Simulation summary

Task: estimate the r²SCAN+rVV10 result for a surface Si atom (bonded to Cl and 2 Si, and to C of the adsorbate; 1.9 Å below the adsorbate-free surface's top heavy atom; one of 2 alike) beside reacted CH2 (inserted into a surface Si-Si bond) on Cl-terminated Si(100)-(2×1) (one Cl per dimer atom) (coverage 0.85 per nm²) (remark: other products may be lower).
Answer: internuclear distance of the silicon-chlorine bond 2.05 Å, d_Si-Si 2.34 Å and Si–C bond length to the adsorbate 1.86 Å